Relaxed structures from a DFT study of these cases:
- an O vacancy with added H near the interface of SiO2 on relaxed Si0.25Ge0.75(001)
- an O vacancy near the interface of SiO2 on relaxed Si0.25Ge0.75(001)

They can include metastable forms and reference structures, such as a clean host or a free molecule. Learned potentials proposed many of the starting structures, and made any amorphous part.

A periodic cell (Ge70H5O71Si66, charge +1), relaxed in r2SCAN:
212
Lattice="11.2212 0 0 0 11.2212 0 0.0683 0.5976 30.4881" pbc="T T T"
O 10.603 5.541 0.1
O 11.154 0.308 0.364
O 3.584 11.129 0.44
Ge 6.691 1.166 0.495
Ge 1.689 7.42 0.485
O 5.379 9.302 0.465
Si 4.808 4.824 0.713
Si 6.69 6.388 0.732
Si 0.979 1.486 0.813
Si 10.095 10.369 0.835
Si 9.641 4.489 0.881
Si 5.893 8.374 1.72
Si 2.776 0.379 1.819
Ge 5.687 2.932 1.917
Ge 2.922 5.812 1.876
Ge 8.355 0.183 2.036
Ge 0.117 8.638 1.961
Ge 11.055 3.032 2.107
Ge 8.328 5.75 2.32
Ge 4.197 1.599 3.325
Ge 1.473 4.396 3.328
Ge 4.318 7.257 3.29
Ge 7.066 9.812 3.327
Ge 1.602 10.019 3.313
Ge 9.885 7.262 3.42
Ge 9.729 1.586 3.521
Ge 7.034 4.183 3.58
Ge 0.059 0.125 4.746
Si 2.936 8.616 4.746
Ge 5.607 11.298 4.688
Si 2.85 2.997 4.753
Ge 5.594 5.733 4.79
Ge 0.053 5.774 4.775
Si 8.502 8.6 4.825
Si 8.457 2.932 4.987
Ge 1.464 1.581 6.132
Ge 7.093 7.15 6.146
Ge 1.5 7.209 6.121
Ge 7.022 1.473 6.188
Si 4.202 4.348 6.173
Si 9.886 4.366 6.199
Si 4.256 9.96 6.157
Si 9.883 9.965 6.172
Ge 5.662 8.577 7.536
Ge 2.874 11.363 7.547
Ge 5.616 2.942 7.552
Ge 0.056 2.97 7.565
Ge 8.493 5.745 7.582
Ge 2.849 5.759 7.561
Ge 0.059 8.578 7.559
Ge 8.489 11.329 7.578
Ge 4.238 1.556 9.014
Ge 9.873 1.556 8.987
Ge 1.47 4.34 9
Ge 7.083 4.306 8.985
Ge 4.257 7.177 8.974
Ge 9.875 7.172 9.008
Ge 1.489 9.949 9.001
Ge 7.087 9.929 8.996
Si 8.502 2.939 10.385
Si 2.875 2.977 10.394
Ge 0.043 5.719 10.415
Ge 5.647 5.731 10.371
Si 2.899 8.564 10.397
Si 8.47 8.559 10.385
Ge 5.671 11.345 10.406
Ge 0.056 11.355 10.405
Si 9.847 9.929 11.723
Ge 1.503 1.58 11.787
Ge 7.121 1.558 11.795
Si 4.247 4.346 11.758
Si 9.855 4.303 11.772
Ge 1.511 7.132 11.777
Ge 7.066 7.156 11.765
Si 4.28 9.932 11.772
Ge 5.672 3.015 13.142
Ge 8.46 5.699 13.137
Ge 11.232 8.536 13.078
Ge 0.058 2.978 13.198
Ge 2.916 5.707 13.234
Ge 5.637 8.537 13.206
Ge 8.51 11.29 13.181
Ge 2.943 11.361 13.154
Ge 1.442 9.929 14.43
Ge 9.878 7.08 14.522
Ge 9.901 1.522 14.587
Ge 4.377 1.575 14.584
Ge 7.016 4.426 14.648
Ge 7.127 9.858 14.627
Ge 1.515 4.293 14.698
Ge 4.246 7.158 14.712
Si 8.39 2.895 15.866
Si 2.729 8.58 15.938
Si 8.57 8.453 15.981
Ge 0.137 11.32 15.966
Ge 5.787 11.331 16.009
Si 2.928 2.844 16.056
Ge 0.141 5.872 16.057
Ge 5.68 5.848 16.247
Ge 10.016 4.116 17.109
Si 10.343 9.507 17.132
Ge 3.807 10.36 17.064
Si 2.083 0.847 17.154
Si 0.895 7.863 17.279
Si 7.208 1.532 17.356
Si 4.244 4.294 17.429
Si 7.217 7.298 17.594
H 10.819 3.216 18.06
O 8.433 0.92 18.295
H 9.011 4.831 18.299
O 3.209 5.088 18.486
O 6.523 8.507 18.502
H 4.009 10.01 18.532
Si 5.56 2.696 18.576
O 9.896 9.945 18.661
O 1.901 0.811 18.811
O 1.063 7.711 18.925
O 4.391 1.672 19.109
Si 8.509 6.049 19.241
Si 9.016 11.095 19.389
O 0.744 5.231 19.587
O 9.876 6.801 19.636
Si 2.255 4.66 19.734
Si 2.913 1.636 19.774
O 2.208 3.076 19.849
O 6.388 3.251 19.86
Si 0.256 6.741 19.942
Si 6.646 9.185 19.975
O 7.701 10.398 20.042
O 9.968 0.627 20.477
O 7.933 5.223 20.502
O 5.201 9.712 20.497
Si 6.62 4.372 20.984
O 5.366 5.379 20.982
O 7.139 8.01 21.002
O 2.779 5.228 21.143
O 3.896 7.554 21.239
O 3.127 1.075 21.253
O 0.538 7.151 21.465
Si 4.065 6.013 21.688
Si 4.379 9.016 21.726
Si 10.523 11.468 21.966
O 3.103 9.868 22.188
O 9.979 9.961 22.172
O 0.907 11.434 22.218
O 6.828 3.591 22.365
Si 2.514 11.368 22.416
Si 6.889 7.978 22.619
O 5.492 8.772 22.904
O 9.876 1.255 23.039
O 6.837 6.45 23.123
Si 0.429 6.904 23.06
O 4.131 5.849 23.29
O 10.954 5.483 23.368
O 8.089 8.664 23.399
Si 9.605 9.152 23.51
O 10.69 8.002 23.724
O 1.865 7.01 23.775
O 3.053 0.641 23.855
Si 6.521 3.079 23.874
O 5.139 2.256 23.991
O 7.662 2.022 24.292
Si 9.272 1.964 24.359
O 9.8 3.465 24.386
Si 3.14 6.328 24.487
Si 7.12 5.927 24.647
Si 10.086 5.007 24.651
O 6.511 4.428 24.79
O 8.719 5.855 24.827
O 9.617 10.089 24.785
Si 4.064 1.413 24.866
O 2.741 5.036 25.35
O 3.874 7.414 25.424
O 9.718 1.225 25.729
O 3.179 2.475 25.688
O 6.466 7.013 25.663
O 4.776 11.635 25.941
O 10.948 5.181 25.996
Si 10.174 10.922 26.012
O 0.571 10.819 26.098
Si 3.197 3.909 26.407
Si 5.141 7.622 26.415
O 5.188 9.19 26.826
O 4.641 4.237 27.047
Si 4.497 10.621 27.194
O 2.886 10.489 27.326
O 9.556 10.285 27.364
Si 1.397 11.06 27.479
O 2.182 3.869 27.636
Si 10.726 5.114 27.589
O 1.291 1.409 27.8
O 4.982 6.75 27.77
O 9.225 5.625 27.94
O 10.932 3.595 28.155
Si 5.228 5.201 28.199
O 6.794 4.803 28.309
O 0.588 6.127 28.255
Si 1.162 2.894 28.395
O 5.027 11.168 28.645
Si 10.295 9.757 28.703
O 0.631 10.241 28.65
O 10.341 8.163 28.901
Si 8.065 5.461 29.051
Si 0.192 7.087 29.505
O 4.522 4.994 29.64
H 7.459 2.314 29.747
O 7.534 6.856 29.734
O 9.495 10.402 29.944
O 1.558 2.85 29.953
O 8.662 4.495 30.232
Si 5.105 11.34 30.281
H 2.76 9.043 30.448

A periodic cell (Ge70H5O71Si66, charge +1), relaxed in r2SCAN:
212
Lattice="11.2212 0 0 0 11.2212 0 0.0683 0.5976 30.4881" pbc="T T T"
O 10.6 5.543 0.093
O 11.158 0.321 0.359
O 3.586 11.134 0.435
Ge 6.692 1.171 0.493
Ge 1.686 7.422 0.471
O 5.379 9.306 0.464
Si 4.805 4.821 0.713
Si 6.687 6.389 0.723
Si 0.985 1.495 0.818
Si 10.1 10.38 0.83
Si 9.639 4.493 0.877
Si 5.894 8.376 1.715
Si 2.781 0.382 1.816
Ge 5.692 2.937 1.918
Ge 2.92 5.819 1.868
Ge 8.358 0.192 2.033
Ge 0.122 8.646 1.951
Ge 11.055 3.04 2.107
Ge 8.327 5.758 2.314
Ge 4.199 1.605 3.322
Ge 1.472 4.406 3.324
Ge 4.316 7.263 3.284
Ge 7.067 9.82 3.32
Ge 1.605 10.024 3.307
Ge 9.885 7.273 3.41
Ge 9.727 1.596 3.52
Ge 7.036 4.192 3.578
Ge 0.061 0.134 4.739
Si 2.85 3.006 4.746
Si 2.937 8.624 4.742
Ge 5.609 11.307 4.683
Ge 5.592 5.742 4.784
Ge 0.051 5.786 4.769
Si 8.504 8.611 4.816
Si 8.457 2.944 4.986
Ge 1.464 1.592 6.125
Ge 1.497 7.22 6.115
Ge 7.095 7.162 6.134
Ge 7.019 1.486 6.183
Si 4.199 4.359 6.166
Si 9.885 4.382 6.196
Si 4.256 9.972 6.152
Si 9.882 9.977 6.164
Ge 2.874 0.156 7.54
Ge 5.611 2.953 7.548
Ge 5.668 8.59 7.525
Ge 0.057 2.983 7.556
Ge 2.845 5.769 7.554
Ge 8.49 5.762 7.578
Ge 0.057 8.592 7.552
Ge 8.49 11.344 7.57
Ge 4.232 1.572 9.013
Ge 9.871 1.575 8.977
Ge 7.076 4.324 8.976
Ge 1.467 4.353 8.996
Ge 4.262 7.189 8.955
Ge 9.871 7.191 9.004
Ge 7.086 9.946 8.987
Ge 1.485 9.967 8.991
Si 2.869 2.992 10.397
Si 8.501 2.963 10.372
Ge 0.036 5.733 10.405
Ge 5.634 5.742 10.366
Si 2.906 8.579 10.369
Si 8.467 8.583 10.383
Ge 0.056 11.379 10.396
Ge 5.67 11.361 10.397
Ge 1.535 7.137 11.741
Ge 7.06 7.17 11.749
Si 9.845 9.961 11.718
Ge 1.49 1.604 11.794
Ge 7.115 1.587 11.778
Si 9.847 4.32 11.769
Si 4.237 4.362 11.767
Si 4.271 9.948 11.755
Ge 0.052 8.563 13.019
Ge 5.671 3.033 13.143
Ge 8.443 5.717 13.129
Ge 2.943 11.38 13.143
Ge 0.045 3.005 13.209
Ge 2.885 5.705 13.244
Ge 5.613 8.537 13.183
Ge 8.529 11.359 13.175
Ge 9.948 7.077 14.446
Ge 1.448 9.943 14.415
Ge 4.365 1.595 14.581
Ge 9.87 1.598 14.631
Ge 7.067 9.932 14.561
Ge 1.465 4.328 14.735
Ge 7.028 4.42 14.658
Ge 4.211 7.178 14.703
Si 8.744 8.675 15.706
Si 2.705 8.587 15.943
Ge 0.146 11.366 15.924
Si 2.894 2.848 16.048
Si 8.418 2.988 15.966
Ge 5.771 11.362 16.025
Ge 0.037 5.832 16.12
Ge 5.614 5.808 16.208
H 8.079 7.582 16.753
Si 2.072 0.849 17.143
Si 10.411 9.551 17.108
Ge 3.797 10.359 17.064
Si 0.871 7.829 17.266
Si 7.204 1.558 17.365
Si 4.222 4.26 17.43
Ge 9.767 4.322 17.43
Si 7.046 6.985 17.849
H 10.711 3.33 18.129
O 8.421 0.921 18.299
O 3.218 5.091 18.481
H 4.014 9.999 18.529
Si 5.512 2.642 18.592
O 6.536 8.363 18.578
O 9.879 9.939 18.613
O 1.837 0.796 18.792
O 1.012 7.706 18.916
O 4.331 1.587 19.032
Si 8.683 5.702 19.11
Si 9.008 11.079 19.369
O 0.784 5.228 19.625
Si 2.875 1.599 19.748
Si 2.285 4.647 19.742
O 9.851 6.712 19.655
O 2.223 3.06 19.821
Si 0.232 6.722 19.947
O 6.214 3.14 19.964
Si 6.672 9.123 20.023
O 7.701 10.353 20
O 8.002 4.979 20.404
O 9.966 0.583 20.468
O 5.225 9.668 20.519
Si 6.642 4.301 20.987
O 5.471 5.415 20.998
O 2.87 5.167 21.144
O 7.181 8.003 21.085
O 3.094 1.038 21.226
O 3.918 7.524 21.261
O 0.536 7.15 21.465
Si 4.132 5.984 21.695
Si 4.394 8.987 21.752
Si 10.511 11.428 21.964
O 3.115 9.845 22.195
O 9.943 9.931 22.173
O 0.896 11.379 22.223
O 6.854 3.579 22.399
Si 2.507 11.339 22.409
Si 6.902 7.969 22.689
O 5.492 8.755 22.946
O 9.871 1.232 23.026
Si 0.444 6.898 23.06
O 6.851 6.438 23.178
O 4.167 5.818 23.299
O 10.97 5.479 23.38
O 8.089 8.656 23.494
Si 9.612 9.137 23.534
O 10.71 7.996 23.736
O 3.054 0.639 23.837
O 1.891 6.992 23.758
Si 6.536 3.058 23.901
O 5.146 2.247 24.009
O 7.667 1.985 24.312
Si 9.28 1.95 24.347
O 9.786 3.459 24.34
Si 3.16 6.307 24.479
Si 10.096 4.988 24.652
Si 7.139 5.903 24.692
O 6.54 4.398 24.829
O 9.673 10.103 24.784
Si 4.061 1.397 24.865
O 8.741 5.845 24.863
O 2.75 5.019 25.343
O 3.891 7.393 25.422
O 9.76 1.24 25.721
O 3.173 2.453 25.694
O 6.48 6.981 25.716
O 4.765 11.608 25.935
O 10.958 5.118 26.003
Si 10.209 10.938 26.016
O 0.603 10.83 26.119
Si 3.196 3.893 26.405
Si 5.143 7.601 26.433
O 5.192 9.171 26.84
O 4.638 4.217 27.052
Si 4.505 10.605 27.201
O 9.573 10.303 27.363
O 2.898 10.47 27.361
Si 1.415 11.056 27.508
O 2.175 3.867 27.63
Si 10.726 5.092 27.594
O 1.314 1.402 27.841
O 4.955 6.733 27.788
O 9.224 5.608 27.937
O 10.936 3.584 28.188
Si 5.218 5.184 28.205
O 0.58 6.125 28.245
O 6.787 4.798 28.312
Si 1.173 2.893 28.413
O 5.046 11.169 28.642
Si 10.297 9.761 28.703
O 0.637 10.232 28.668
O 10.333 8.164 28.893
Si 8.062 5.456 29.048
Si 0.186 7.087 29.494
O 4.517 4.968 29.648
H 7.461 2.316 29.743
O 7.534 6.855 29.726
O 9.496 10.407 29.943
O 1.579 2.868 29.97
O 8.657 4.496 30.235
Si 5.109 11.344 30.278
H 2.761 9.042 30.434

A periodic cell (Ge70H5O71Si66, charge -1), relaxed in r2SCAN:
212
Lattice="11.2212 0 0 0 11.2212 0 0.0683 0.5976 30.4881" pbc="T T T"
O 10.652 5.458 0.1
O 11.164 0.376 0.322
O 3.558 11.149 0.416
Ge 6.676 1.168 0.493
Ge 1.703 7.417 0.493
O 5.34 9.302 0.482
Si 4.81 4.8 0.712
Si 6.678 6.383 0.714
Si 10.106 10.422 0.78
Si 0.971 1.541 0.874
Si 9.635 4.466 0.894
Si 5.884 8.365 1.72
Si 2.77 0.39 1.818
Ge 5.692 2.932 1.931
Ge 2.925 5.798 1.869
Ge 0.112 8.67 1.921
Ge 8.36 0.188 2.016
Ge 11.015 3.032 2.178
Ge 8.324 5.763 2.3
Ge 4.195 1.599 3.324
Ge 1.467 4.406 3.336
Ge 4.318 7.245 3.284
Ge 7.069 9.813 3.305
Ge 1.597 10.027 3.298
Ge 9.887 7.282 3.392
Ge 9.7 1.567 3.554
Ge 7.044 4.191 3.577
Ge 0.059 0.122 4.749
Si 2.848 3.001 4.747
Si 2.931 8.616 4.727
Ge 5.615 11.303 4.676
Ge 5.596 5.734 4.785
Ge 0.052 5.798 4.765
Si 8.502 8.609 4.806
Si 8.444 2.937 5
Ge 1.463 1.589 6.123
Ge 1.497 7.224 6.117
Ge 7.094 7.16 6.125
Si 4.257 9.964 6.133
Ge 7.009 1.481 6.194
Si 4.198 4.354 6.164
Si 9.887 4.38 6.185
Si 9.879 9.966 6.165
Ge 2.879 0.148 7.526
Ge 5.662 8.584 7.513
Ge 0.058 2.984 7.551
Ge 5.606 2.954 7.551
Ge 2.848 5.768 7.55
Ge 8.493 5.762 7.561
Ge 0.055 8.588 7.556
Ge 8.49 11.337 7.571
Ge 4.234 1.559 9.002
Ge 9.877 1.571 8.972
Ge 7.083 4.332 8.96
Ge 1.469 4.352 8.991
Ge 4.259 7.189 8.956
Ge 9.867 7.18 8.996
Ge 7.084 9.929 8.978
Ge 1.493 9.966 8.982
Si 8.505 2.971 10.35
Si 2.876 2.981 10.378
Ge 0.034 5.731 10.397
Ge 5.652 5.753 10.356
Si 2.892 8.573 10.373
Si 8.469 8.569 10.377
Ge 0.07 11.373 10.387
Ge 5.675 11.351 10.382
Ge 7.127 1.585 11.736
Si 4.25 4.357 11.727
Si 4.277 9.939 11.747
Si 9.859 9.949 11.696
Ge 1.504 1.6 11.784
Si 9.852 4.319 11.759
Ge 1.496 7.149 11.75
Ge 7.067 7.17 11.767
Ge 5.699 3.034 13.095
Ge 8.458 5.701 13.137
Ge 11.212 8.538 13.074
Ge 2.944 11.368 13.137
Ge 8.551 11.368 13.112
Ge 0.059 2.999 13.194
Ge 2.893 5.711 13.181
Ge 5.626 8.56 13.195
Ge 1.438 9.938 14.421
Ge 4.386 1.607 14.535
Ge 9.853 7.098 14.542
Ge 7.186 9.925 14.512
Ge 9.909 1.558 14.601
Ge 7.032 4.395 14.64
Ge 1.492 4.343 14.687
Ge 4.234 7.117 14.658
Si 8.494 2.985 15.89
Si 8.468 8.47 15.947
Si 2.732 8.558 15.894
Ge 5.835 11.362 15.926
Si 2.92 2.847 15.999
Ge 0.152 11.327 15.974
Ge 0.06 5.816 16.065
Ge 5.745 5.905 16.182
Ge 3.912 10.298 16.985
Si 2.16 0.822 17.116
Si 10.302 9.481 17.077
Si 0.871 7.831 17.217
Si 6.4 8.131 17.157
Si 7.268 1.561 17.281
Si 4.312 4.286 17.292
Ge 9.885 4.232 17.402
H 10.914 3.188 17.899
O 8.469 0.917 18.246
O 3.326 5.066 18.416
Si 5.645 2.74 18.494
H 4.115 10.011 18.476
O 9.89 9.926 18.628
Si 8.668 5.945 18.741
O 2.063 0.807 18.79
O 6.675 8.418 18.781
O 1.08 7.677 18.877
O 4.558 1.728 19.22
Si 9.052 11.106 19.34
O 0.857 5.16 19.479
Si 2.374 4.644 19.649
O 9.923 6.675 19.564
O 6.5 3.483 19.686
Si 3.041 1.636 19.773
Si 0.293 6.637 19.84
O 2.338 3.072 19.866
Si 6.761 9.237 20.14
O 7.757 10.497 20.104
O 10.034 0.609 20.437
O 5.308 9.781 20.67
O 8.123 5.04 20.904
Si 6.612 4.385 20.989
O 2.905 5.26 21.046
O 5.507 5.553 21.02
O 3.149 1.054 21.271
O 3.94 7.63 21.295
O 7.299 8.2 21.288
H 8.233 5.851 21.417
O 0.592 6.923 21.408
Si 4.127 6.076 21.658
Si 4.426 9.069 21.828
Si 10.514 11.428 21.931
O 9.959 9.924 22.165
O 0.89 11.411 22.219
O 6.449 3.448 22.282
O 3.113 9.88 22.264
Si 2.495 11.372 22.42
Si 6.932 8.155 22.857
O 9.827 1.208 23.001
Si 0.358 6.682 22.977
O 5.464 8.819 23.087
O 6.966 6.58 23.241
O 4.104 5.872 23.266
O 10.934 5.244 23.374
O 10.417 7.685 23.446
Si 9.661 9.084 23.502
O 8.065 8.913 23.719
Si 6.377 3.055 23.835
O 1.734 6.885 23.818
O 2.953 0.651 23.893
O 5.03 2.239 24.126
O 7.584 2.046 24.162
Si 9.169 1.854 24.321
Si 3.086 6.265 24.465
O 9.826 3.282 24.598
O 6.44 4.426 24.712
Si 10.092 4.851 24.704
Si 7.127 5.891 24.705
O 10.258 9.834 24.766
Si 3.962 1.354 24.941
O 8.713 5.681 24.914
O 2.778 4.932 25.318
O 3.813 7.342 25.434
O 9.405 0.926 25.622
O 6.436 6.937 25.747
O 3.088 2.375 25.833
O 10.986 5.134 26.014
Si 10.246 10.832 25.997
O 4.709 11.541 25.956
O 0.58 11.177 26.259
Si 3.197 3.858 26.442
Si 5.074 7.546 26.439
O 5.121 9.111 26.865
O 4.668 4.152 27.046
Si 4.458 10.556 27.233
O 9.607 10.1 27.294
O 2.851 10.45 27.409
Si 10.75 5.101 27.605
Si 1.423 11.146 27.635
O 2.219 3.934 27.705
O 4.895 6.67 27.79
O 9.242 5.598 27.946
O 1.489 1.442 28.138
O 10.981 3.591 28.196
Si 5.224 5.132 28.204
O 0.589 6.154 28.245
O 6.806 4.793 28.284
Si 1.235 2.975 28.534
Si 10.287 9.716 28.709
O 0.613 10.224 28.69
O 5.033 11.132 28.653
Si 8.07 5.446 29.048
O 10.321 8.14 29.009
Si 0.209 7.062 29.541
O 4.545 4.899 29.65
H 7.419 2.308 29.724
O 7.529 6.844 29.712
O 9.48 10.471 29.883
O 1.558 3.06 30.104
O 8.655 4.483 30.233
Si 5.088 11.338 30.29
H 2.769 9.019 30.408

A periodic cell (Ge70H5O71Si66, charge -1), relaxed in r2SCAN:
212
Lattice="11.2212 0 0 0 11.2212 0 0.0683 0.5976 30.4881" pbc="T T T"
O 10.569 5.556 0.072
O 11.155 0.333 0.339
O 3.581 11.131 0.422
Ge 6.686 1.177 0.501
Ge 1.675 7.415 0.471
O 5.375 9.299 0.453
Si 4.802 4.814 0.714
Si 6.686 6.381 0.717
Si 0.983 1.498 0.834
Si 10.101 10.386 0.818
Si 9.639 4.492 0.882
Si 5.888 8.369 1.711
Si 2.776 0.371 1.815
Ge 5.679 2.935 1.929
Ge 2.911 5.81 1.864
Ge 0.108 8.646 1.946
Ge 8.356 0.188 2.026
Ge 11.048 3.041 2.117
Ge 8.317 5.749 2.314
Ge 4.184 1.598 3.324
Ge 1.463 4.407 3.331
Ge 4.306 7.259 3.277
Ge 7.056 9.818 3.312
Ge 1.592 10.02 3.306
Ge 9.871 7.271 3.41
Ge 9.713 1.593 3.522
Ge 7.022 4.189 3.585
Ge 0.045 0.13 4.741
Si 2.834 3 4.749
Si 2.92 8.615 4.738
Ge 5.598 11.303 4.684
Ge 5.574 5.739 4.785
Ge 0.037 5.786 4.773
Si 8.483 8.609 4.813
Si 8.44 2.935 4.991
Ge 1.443 1.59 6.126
Ge 1.479 7.22 6.123
Ge 7.069 7.163 6.131
Si 4.237 9.966 6.145
Ge 7 1.481 6.193
Si 4.178 4.356 6.169
Si 9.866 4.377 6.196
Si 9.86 9.973 6.165
Ge 2.852 0.149 7.535
Ge 5.636 8.582 7.526
Ge 0.033 2.977 7.562
Ge 5.588 2.953 7.553
Ge 2.823 5.763 7.563
Ge 8.465 5.762 7.568
Ge 0.03 8.589 7.558
Ge 8.466 11.333 7.581
Ge 4.205 1.563 9.009
Ge 9.845 1.569 8.986
Ge 1.438 4.35 9.004
Ge 7.052 4.337 8.972
Ge 4.23 7.189 8.97
Ge 9.836 7.184 9.004
Ge 7.052 9.93 8.992
Ge 1.46 9.968 8.991
Si 2.844 2.981 10.394
Si 8.469 2.971 10.361
Ge 5.615 5.75 10.375
Ge 11.215 5.727 10.407
Si 2.856 8.573 10.384
Si 8.431 8.567 10.393
Ge 0.034 11.37 10.404
Ge 5.635 11.351 10.396
Ge 7.08 1.594 11.746
Si 9.813 9.951 11.716
Ge 1.464 1.602 11.802
Si 9.811 4.316 11.778
Si 4.212 4.357 11.753
Ge 1.457 7.145 11.757
Ge 7.03 7.167 11.789
Si 4.232 9.94 11.764
Ge 5.659 3.034 13.127
Ge 11.164 8.523 13.079
Ge 8.497 11.382 13.124
Ge 11.237 2.998 13.22
Ge 2.843 5.711 13.2
Ge 8.408 5.686 13.164
Ge 5.579 8.556 13.211
Ge 2.897 11.37 13.16
Ge 1.374 9.932 14.423
Ge 7.126 9.945 14.519
Ge 4.333 1.613 14.567
Ge 9.842 1.571 14.627
Ge 9.809 7.086 14.559
Ge 1.442 4.349 14.72
Ge 6.986 4.387 14.692
Ge 4.189 7.11 14.678
Si 8.411 8.474 15.923
Si 2.682 8.564 15.89
Si 2.865 2.852 16.03
Si 8.452 2.991 15.963
Ge 0.066 11.312 15.971
Ge 5.773 11.36 15.961
Ge 11.216 5.804 16.115
Ge 5.689 5.901 16.227
Ge 3.82 10.314 17.003
Si 2.047 0.822 17.107
Si 6.347 8.154 17.12
Si 10.236 9.459 17.083
Si 0.83 7.832 17.209
Si 7.22 1.543 17.334
Si 4.258 4.282 17.356
Ge 9.852 4.24 17.501
H 10.893 3.176 17.947
O 8.43 0.855 18.269
O 3.234 5.049 18.465
H 4.013 9.993 18.488
Si 5.527 2.651 18.553
O 6.721 8.505 18.712
O 9.803 9.819 18.675
O 1.841 0.806 18.774
O 1.076 7.726 18.883
O 4.34 1.595 19.005
Si 8.382 5.651 18.962
Si 9.023 11.067 19.379
H 9.598 7.721 19.617
Si 2.894 1.585 19.72
Si 2.335 4.625 19.736
O 0.823 5.23 19.662
O 9.925 6.808 19.698
O 2.246 3.046 19.901
Si 0.374 6.747 19.945
O 6.166 3.139 19.973
Si 6.734 9.227 20.124
O 7.745 10.484 20.192
O 10.059 0.571 20.425
O 8.106 4.853 20.426
O 5.27 9.736 20.639
Si 6.702 4.266 20.977
O 2.941 5.197 21.117
O 5.568 5.425 21.055
O 3.115 0.974 21.19
O 7.258 8.112 21.201
O 4.004 7.539 21.323
O 0.652 7.18 21.473
Si 4.21 5.982 21.697
Si 4.442 9.007 21.829
Si 10.54 11.419 21.932
O 9.957 9.92 22.157
O 3.129 9.822 22.273
O 0.915 11.364 22.255
O 6.88 3.543 22.409
Si 2.531 11.329 22.404
Si 6.938 8.026 22.779
O 9.872 1.219 22.989
Si 0.514 6.915 23.062
O 5.517 8.787 23.054
O 6.879 6.484 23.237
O 4.194 5.786 23.308
O 11.045 5.493 23.384
Si 9.658 9.151 23.538
O 8.128 8.689 23.617
O 10.746 7.995 23.716
O 3.077 0.673 23.824
O 1.94 7.02 23.799
Si 6.576 3.057 23.911
O 5.185 2.251 24.055
O 7.71 1.989 24.346
Si 9.322 1.956 24.313
O 9.834 3.464 24.273
Si 3.209 6.297 24.485
Si 10.148 4.982 24.629
Si 7.19 5.904 24.719
O 6.592 4.399 24.843
O 9.806 10.137 24.763
Si 4.079 1.398 24.871
O 8.796 5.839 24.862
O 2.766 5.018 25.353
O 3.958 7.365 25.437
O 9.841 1.275 25.693
O 3.19 2.447 25.713
O 6.548 6.959 25.784
O 4.767 11.59 25.939
O 10.986 5.074 26.001
Si 10.292 10.978 26.005
O 0.681 10.871 26.142
Si 3.215 3.892 26.411
Si 5.195 7.587 26.46
O 5.237 9.162 26.859
O 4.661 4.221 27.047
Si 4.539 10.593 27.214
O 9.629 10.342 27.34
O 2.938 10.435 27.403
Si 1.47 11.057 27.546
O 2.205 3.873 27.648
Si 10.739 5.065 27.591
O 4.978 6.729 27.819
O 1.396 1.4 27.896
O 9.232 5.572 27.928
O 10.965 3.56 28.19
Si 5.233 5.172 28.216
O 0.579 6.112 28.242
O 6.799 4.776 28.319
Si 1.212 2.898 28.441
O 5.082 11.179 28.643
Si 10.32 9.771 28.688
O 0.663 10.232 28.682
O 10.346 8.17 28.849
Si 8.075 5.436 29.051
Si 0.181 7.088 29.482
O 4.52 4.941 29.647
H 7.431 2.317 29.735
O 7.546 6.839 29.719
O 9.507 10.41 29.921
O 1.593 2.897 30.001
O 8.667 4.477 30.234
Si 5.115 11.347 30.286
H 2.749 9.028 30.418
